With r2SCAN+rVV10, we obtain for the etch step (*O)3ZrF + HF(g) → (*O)2ZrF2···*OH (HF adding across the Zr-O back bond; Zr in place of the reacting Si atom) on hydroxylated (101) face of α-cristobalite (SiO2) bearing 4.9 Q³ silanols per nm² (1.63 nm² slab model) a final-state length of the newly formed Zr–F bond of 1.97 Å and a final-state length of the newly formed O–H bond of 0.98 Å.